{"compound": "insertion channel of the gas-phase SiHCl + Sn(CH3)4 reaction leading to Sn(SiHClCH3)(CH3)3", "method": "ωB97X-D3(BJ)", "Sn···C separation in the product after cleavage of this bond [Å]": 3.70, "Mayer bond order of the broken Sn-C bond in the product": 0.00, "newly formed Sn–Si bond distance in the product [Å]": 2.53, "MBO of the newly formed Sn–Si bond in the product": 0.86, "newly formed Si–C bond distance in the product [Å]": 1.87, "MBO of the newly formed Si–C bond in the product": 1.13}
{"compound": "the gas-phase insertion Sn(CH3)4 + SiCl2 → Sn(SiCl2CH3)(CH3)3", "method": "ωB97X-D3(BJ)", "Sn···C separation in the product after cleavage of this bond [Å]": 3.79, "Mayer bond order of the broken Sn-C bond in the product": 0.00, "newly formed Sn–Si bond distance in the product [Å]": 2.53, "MBO of the newly formed Sn–Si bond in the product": 0.85, "newly formed Si–C bond distance in the product [Å]": 1.86, "MBO of the newly formed Si–C bond in the product": 1.16}